Simulation summary

compound, system, method, largest persistent d-electron local moment in the paramagnet [μB], largest equal-time local magnetic moment of any d shell [μB], ratio of the quasiparticle effective mass to the band mass
AlCu5, "thin (10-10)-oriented layer, about 8 Å thick ({11-20} on the underlying hexagonal axes), with Co for the outermost Cu", PBEsol+DMFT, 1.332, 1.711, 4.345